Compound & Symmetry & Method & Remark & Formation energy referenced to the I$\bar{4}$2m phases of Li$_{2}$SrSnSe$_{4}$ and Li$_{2}$SrSnTe$_{4}$ [meV/atom] \\
\hline
Li$_{2}$SrSnTeSe$_{3}$ & Cm, no. 8 & r2SCAN+D3(BJ)-ATM & doubtful: it includes the strain energy of another functional's geometry & 10.28 \\